zinc-blende gallium arsenide, nitrogen-tellurium pair (N_As–Te_As), charge +1, Cs symmetry by RPBE at r2SCAN's lattice → mean N–Ga distance over 4 neighbors of the defect N atom in a 64-site cell with one k-point 2.074 angstrom